ZnIn2Ga2 in R-3m by r2SCAN → mean interband ε″ (800–2500 nm) 77
K2FeP2O8 in P-3 by r²SCAN+U → ΔHf -2.24 eV atom⁻¹